Simulation summary

When Ga₆IrTeSe in P6̄ is calculated with LDA (remark: doubtful: it includes the strain energy of another functional's geometry), the ΔE relative to the P6̄2c configuration is 4.282 meV per atom.